Mo4SSeTe6 (P3m1) (-0.8% biaxial strain in the (0001) plane) was studied in r²SCAN+rVV10, where its lattice constant a equals 3.438 Å, its cell parameter along the c axis equals 27.78 Å, its volumetric mass density equals 7.360 g/cm³, its average nearest-neighbor distance equals 2.639 Å, its d_min(S–first shell) equals 2.454 Å and its maximum first-shell S–neighbour separation r_max equals 2.454 Å. PbSi₂ (I-4m2, no. 119) was studied in MACE-MPA-0 (machine-learned potential), where its lowest optical-branch frequency at the BZ center (negative for an imaginary mode) equals 48.92 cm-1. tetragonal zirconia (-1% [110] uniaxial strain) was studied in PBEsol, where its E_strain equals 1.592 meV per atom and its σ_uniaxial (tensile > 0) equals -4.296 GPa. Within PET-OMat-S+D3(BJ) (machine-learned potential), In₂Ga₆Se₅S₃ (P3m1, no. 156) (biaxial ε_∥ = -2.25%, (0001) plane) is found to have a cell volume per atom of 23.7 Å³ per atom.